Computed values

| Compound | Symmetry | Case | Theory | Remark | Result |
|---|---|---|---|---|---|
| gaseous dmp | - | name: 3-dimethylaminopropyl radical | ωB97X-D3(BJ) | - | shortest C–C bond distance 1.490 Å; C-C bond length (max.) 1.531 Å; minimum C-H bond length 1.093 Å; maximum C–H bond length 1.114 Å; minimum C-N bond length 1.452 Å; maximum C–N bond length 1.458 Å |
| Re located at the Σ7 (321)[-111] symmetrical tilt grain boundary in body-centred cubic Mo | - | replacing molybdenum 2.9 Å from the grain-boundary plane, one solute atom for every 0.93 nm² | r²SCAN | this method missed its lab check | solute segregation energy, referenced to a substitutional site in bulk Mo (negative values favour segregation) -0.07 eV |
| wurtzite AlN | P63mc | Ge on Al's site, charge +1, no free-carrier scattering, 1e20 defects/cm³, 300 K, relaxation-time approximation | PBEsol (partly with r²SCAN force constants) + T-matrix and Boltzmann transport | the same calculation in r2SCAN missed its lab check on dopants that give free carriers; the defect's scattering is probably a little low | 50% accumulation frequency of the lattice thermal conductivity 3.7 THz; phonon mean free path at 50% cumulative thermal conductivity 310 nm |
| clean Ru(0001) | - | surface Ru atom (bonded to 9 Ru, and to C of the adsorbate; level with the adsorbate-free surface's top heavy atom; one of 3 alike) beside intact adsorbed benzene, surface coverage 0.99 nm⁻² | r²SCAN on r²SCAN+rVV10 geometries | - | ground-state Bader charge of Ru 0.10 e; QTAIM charge of Ru in the presence of the core hole, including the hole's charge -0.20 e |
| amorphous Ga-Zn oxide (Ga:Zn = 2:1) | - | Zn atom (bonded to 4 O; 3.91 Å from the defect) at an O vacancy holding one H (charge -1; as H on metal; the missing O was bonded to 2 Ga and 1 Zn; nearest metals Ga at 1.4 Å, Zn at 1.5 Å, Ga at 2.1 Å, Zn at 3.1 Å and Ga at 3.3 Å) | LAK on r²SCAN geometries | such values missed their lab check; a learned potential made the glass; metals trap two of the electrons, and in HSE06 such forms are almost never as stable as charge +1 | C_Q (e²qQ/h) of ⁶⁷Zn -17.6 MHz |
| reduced-density amorphous InGaZnO4 (ρ = 5.24 g cm⁻³) | - | O atom (neighbours Zn at 1.93 Å (which has 3 O), Zn at 1.94 Å (4 O), Zn at 2.01 Å (4 O), In at 2.26 Å (6 O); 3.41 Å from the defect) at an O vacancy holding one H (charge -1; as H on metal; the missing O was bonded to 2 Ga and 1 Zn; nearest metals Ga at 1.8 Å, Ga at 1.9 Å, Zn at 2.4 Å, Zn at 3.1 Å and Zn at 3.3 Å) | r²SCAN | not checked against measurements; a learned potential made the glass; metals trap two of the electrons, and in HSE06 such forms are almost never as stable as charge +1; without the cell's charged background, about 0.2 eV higher per unit of positive charge; with the core hole its sign may differ | initial-state O 1s core-level binding energy shift relative to the O average in the defect-free film 0.29 eV; O 1s binding energy shift in the initial-state approximation, relative to the same atom without the defect 0.60 eV |
| a-SiO2 with a surface OH coverage of 4.1 per nm² | - | trimethylindium adsorbed, 1.45 nm² supercell | transition-state theory on rev-vdW-DF2//r²SCAN+rVV10 | not checked against measurements; one patch of a glass that a learned potential made; the slab has a lower form | log10 k_des (k_des in s⁻¹) for desorption of the intact molecule at 150 °C 11.9 |
| subsurface interstitial Cl under the Si-terminated NiSi2(111) surface | - | 2.0 Cl atoms/nm², most stable site 2.58 to 5.16 Å deep | BEEF-vdW on rescaled rev-vdW-DF2 geometries | the same calculation in rev-vdW-DF2 missed its lab check on pure metals; a whole plane shifted sideways, so it may depend on the slab's size | Cl absorption energy relative to gas-phase HCl − ½ H2 (negative = exothermic) 5.39 eV; E − E(Cl on surface) 6.64 eV |
| adsorbed CH3CHO on the Si-terminated (011) facet of IrSi (axes chosen so that b < a < c) | - | - | r²SCAN+rVV10//rev-vdW-DF2 | the same calculation in rev-vdW-DF2 missed its lab check on binding energies | harmonic ΔG_ads at 200 °C, 10 Pa -0.58 eV; harmonic ΔG_ads at 300 °C, 10 Pa -0.29 eV; harmonic ΔG_ads at 400 °C, 10 Pa -0.01 eV |
| CaF2 | No. 225 | C1 fluorite lattice, fully relaxed shear along [100] on the (001) plane | r²SCAN | - | shear modulus G at small strain 35 GPa |
| bare TiN(100) versus amorphous SiO2 with 4.1 OH per nm² | - | initial uptake of tricarbonyl(trimethylenemethane)ruthenium after the inhibitor benzenethiol (100 Pa; a layer with a one-molecule gap in each cell wherever it stays), gas-phase precursor at a pressure of 10 Pa | transition-state theory on optB88-vdW//r²SCAN+rVV10 (no better than guessing on published processes) | r2SCAN+rVV10 missed its lab check on sticking probabilities; first steps on ideal surfaces, not a film's selectivity; one patch of a glass that a learned potential made; the reference surface relaxed to a lower form; the slab has a lower form; this approach missed its lab check on selectivity; uptake on TiN(100) is rough | log10(rate on TiN(100) / rate on SiO2) at 150 °C -5.3 |
| thermal AB-cycle ALD of IrAl (A = IrCl(CO)3, B = Al(CH3)3) on Al/Ir-terminated IrAl(110) | - | doses: 10 Pa for 2 s then 100 Pa for 10 s, with 5 s purges | a mean-field microkinetic model on optB88-vdW//rev-vdW-DF2 (worse than guessing on published processes) | this model missed its lab check; growth from the precursor alone may be false; the model has no sink for the precursor's carbon, so any that stays limits growth; saturation is unsure, as dense layers rebuild the surface; no growth of IrAl, with solid C favoured; that may be false, as this functional puts deposition too far uphill; not yet steady | net Al GPC at 100 °C 0.00 atoms/nm²; net Ir GPC at 100 °C 0.068 atoms/nm²; net Al GPC at 200 °C 0.022 atoms/nm²; net Ir GPC at 200 °C 0.014 atoms/nm² |
| near-interfacial In DB backed by one O and two As in the HfO2/InAs(001) heterostructure (In-terminated substrate) | - | 0.3 Å into the InAs from interface 1, the upper cation-terminated (001) face of InAs against HfO2, total charge 0, reaction: In• + H2 → In-H + H | r²SCAN+rVV10 | one path at one site in one model; the released atom ends up bonded, not free; an end point may not be fully relaxed; the path dips below its end; not checked against measurements | energy change from the isolated neutral dangling bond and gaseous H2 to the final state 1.20 eV |
| MoO2Cl2/TiN(100) adsorption system with a bare substrate | - | non-dissociative adsorption, θ = 0.86 nm⁻² | r²SCAN+rVV10 | - | total Bader charge summed over the adsorbate atoms, net of nuclear charge -1.59 e; ΔΦ 1.35 eV |
| the reaction TiBr4* + H* → TiBr3* + HBr* on Si/Ti-terminated C54-TiSi2(131) (axes a < b < c) | - | - | r²SCAN+rVV10//rev-vdW-DF2 | this method puts whole depositions too far uphill | ΔrE for separately adsorbed species 1.31 eV |
| gas-phase dissociation W(CO)5(CNMe) → W(CO)5 + CNMe | - | CNMe: methyl isocyanide | PBE0-D3(BJ)//ωB97X-D3(BJ) | not checked against measurements | 0 K bond dissociation energy 2.27 eV |
| Si at the fcc Rh Σ9 (221)[1-10] symmetric tilt GB | - | lowest-energy site, one solute atom per 0.87 nm² | r²SCAN | - | shortest Si–Rh interatomic distance involving the solute 2.36 Å; Bader charge of the Si solute 0.87 e; Voronoi polyhedral volume of the Si solute atom 12.7 Å3 |
| zinc-blende Ge0.5Si0.5 | - | Er replacing Ge | HSE | not converged with the cell's size; a charge may not be stable; not checked against measurements; 4f levels left out | (+/0) CTL above the VBM 0.16 eV; (+/0) CTL below the CBM 0.93 eV; (0/−) CTL above the VBM 0.25 eV; (0/−) CTL below the CBM 0.85 eV |
| CoCp2 adsorbed on bare Ir(111) | - | non-dissociative adsorption, θ = 0.98 nm⁻² | r²SCAN+rVV10 | this method missed its lab check; partly dissociated, with a bond stretched by over 18% | adsorption energy, defined as E(adsorbate/surface) − E(surface) − E(free adsorbate) -2.29 eV |
| amorphous 3:1:1 indium-gallium-zinc oxide | - | O atom (neighbours Ga at 1.83 Å (which has 4 O), Zn at 2.02 Å (4 O), In at 2.22 Å (5 O), In at 2.41 Å (6 O); 3.08 Å from the defect) at an O vacancy (charge +2; the missing O was bonded to 2 In, 1 Ga and 1 Zn; nearest metals Zn at 2.1 Å, In at 2.5 Å, In at 2.5 Å, Ga at 2.7 Å and In at 3.5 Å), broadening width 1 eV, energies corrected to reproduce the experimental peak in ZnO | r²SCAN with half a core hole | not checked against measurements; a learned potential made the glass; includes a lasting rearrangement of the glass | cross section at the 1st of 2 maxima in the O K-edge NEXAFS spectrum 1.28 Mb; O K-edge XAS peak cross-section (peak 2 of 2) 0.58 Mb |
| H3O⁺-assisted Si–C bond cleavage by HF in the low-k organosilicate cluster model SiF3-CH3 in aqueous solution | - | associative route in 1 M pre-associated etchant with 3 extra explicit solvent waters | ωB97M-V/SMD//B3LYP-D4 | this method missed its lab check; the change with temperature is unreliable | Gibbs free energy barrier at 80 °C (largest rise from the reactants or any preceding minimum) 161.6 kJ/mol; per-bond log10 TST rate (rate in s⁻¹) for 1 M preassociated etchant at T = 80 °C -11.0 |
| gaseous MoBr | - | name: molybdenum monobromide | binary-encounter-Bethe (BEB) theory on Hartree-Fock orbitals with an ωB97M-V threshold | not checked against measurements; its ionization threshold is unsure; Hartree-Fock's electronic state may differ from DFT's | total electron-impact ionization cross section at 8 eV 0.00170 Å²; total electron-impact ionization cross section at 10 eV 0.393 Å²; total electron-impact ionization cross section at 12 eV 1.46 Å²; total electron-impact ionization cross section at 15 eV 3.50 Å²; total electron-impact ionization cross section at 20 eV 6.01 Å²; total electron-impact ionization cross section at 30 eV 8.66 Å² |
| B-doped wurtzite Al0.67Sc0.33N with B on 16.7% of cation sites | - | (0001) growth plane, -3% biaxial strain, disorder represented by a single quasi-random Al24Sc16B8N48 supercell | r²SCAN+rVV10 | - | effective coordination number of N 2.9; average first-shell bond length of N 1.777 Å |
| crystalline Ga2O3 | C2/m | etch reaction 1/2 Ga2O3(s) + 3 Hacnac(g) → Ga(acnac)3(g) + 1.5 H2O(g) (acnac = 4-iminopent-2-en-2-olate) | rev-vdW-DF2//r²SCAN+rVV10 | only r2SCAN+rVV10 has a lab check's verdict | energy change of the overall reaction per etched atom 0.40 eV |
| gaseous nacnac | - | name: the neutral radical of the N,N'-dimethyl-2,4-pentanediiminato ligand | binary-encounter-Bethe (BEB) theory on Hartree-Fock orbitals with an ωB97M-V threshold | not checked against measurements | incident electron energy at maximum ionization cross section 78 eV |
| θ-Al2O3 | - | Va_Al, charge 0, spin 3/2, on the Al site with 4 O at a mean 1.77 Å, about C2 symmetry, nucleus: Al with 6 O at 1.86 to 2.03 Å, 4.35 Å from the atom with the most spin, mean of 2 alike | DD-PBE0 on HSE06 geometries | the ground state is unsure; the isotropic part lacks core polarization | ²⁷Al Fermi contact coupling A_iso -3.70 MHz; ²⁷Al dipolar hyperfine coupling b (A∥ = a_iso + 2b) 0.28 MHz |
| freestanding (011)-oriented ZrO2 thin film 4 cation layers thick, cut from the ferroelectric orthorhombic Pca2_1 phase | - | 1 by 2 cell, polar axis c, positive face gains and negative face loses 1 O²⁻ per 76 Å² cell, face names follow the film's polarization when cut | PBEsol on r²SCAN+rVV10 geometries | not checked against measurements; the film left that phase as it relaxed, and what it became depends on the search | slab energy in excess of the bulk crystal divided by the total area of both surfaces 1.310 J/m2; excess energy over the monoclinic bulk crystal (space group P21/c) 825.7 meV per cation; vacuum level of the positively polarized surface relative to the negatively polarized surface 0.66 eV |
| five-coordinate site of α-AlF3(01-12) | - | reaction Al* + 3 F* + 3 Zn(C2H5)2(g) → Al vacancy + Al(C2H5)3(g) + 3 ZnF(C2H5)(g) at a top Al atom (originally bonded to 5 F), 1.92 nm² surface cell | r²SCAN+rVV10 | this method missed its lab check on which materials etch | energy change of the overall reaction per etched atom 8.01 eV |
| Ta_2 cluster on the clean GaN(10-10) surface | - | most stable cluster geometry obtained, surface reaction not included | GGA-PBEsol | the same calculation in r2SCAN+rVV10 missed its lab check; rests on an intact structure that is metastable against reacting with the surface | energy gain per atom on clustering of isolated adatoms (positive if clustering is favourable) -0.22 eV; adatom detachment energy (one atom, final state an isolated adatom) -0.44 eV; energy per atom relative to the bulk metal 2.62 eV; mean adsorption energy per atom relative to free atoms (positive = exothermic) 6.32 eV |
| amorphous Si3N4 with surface densities of 4.3 NH2 and 4.3 NH per nm² | - | RuO4 adsorbed on a full inhibitor layer of trichloro(propyl)silane (bound by Si(nPr)Cl3 + H* → SiC3H7Cl2* + HCl; 2.6 per nm²), less one molecule per cell,, 1.16 nm² supercell | transition-state theory on HSE06-D3(BJ)//r²SCAN+rVV10 | not checked against measurements; one patch of a glass that a learned potential made; the slab has a lower form; with estimated vibrations | Arrhenius activation energy Ea,des for desorption of the intact molecule, T = 250 °C 0.38 eV; log10 k_des (k_des in s⁻¹) for desorption of the intact molecule at 150 °C 10.8; log10 k_des (k_des in s⁻¹) for desorption of the intact molecule at 250 °C 11.7; log10 k_des (k_des in s⁻¹) for desorption of the intact molecule at 350 °C 12.3 |
| reaction C2H6* → 2 CH3* on Si-terminated hexagonal MoSi2(10-11) | - | - | r²SCAN+rVV10//rev-vdW-DF2 | not checked against measurements | ΔrE for separately adsorbed species -0.78 eV |
| BuNH2 adsorbed on Si(100)-(2×1), with one Cl on each dimer atom | - | coverage 0.85 per nm², intact | ωB97M-V//r²SCAN+rVV10 | not checked against measurements | adsorption energy, defined as E(adsorbate/surface) − E(surface) − E(free adsorbate) -0.67 eV |